| formula | space group | method | ε∞ | vibrational part of the static dielectric constant | optical index n | Δn | normal-incidence reflectivity from ε∞ | electronic contribution to the polarizability [Å³ per formula unit] |
|---|---|---|---|---|---|---|---|---|
| beta-dinickel diphosphate | - | r2SCAN+U and HSE06 | 3.10 | 5.10 | 1.76 | 0.026 | 0.076 | 11.4 |
| La2SeS2 | Immm | r2SCAN and r2SCAN+rVV10 | 5.24 | 7.61 | 2.29 | 0.130 | 0.154 | 23.0 |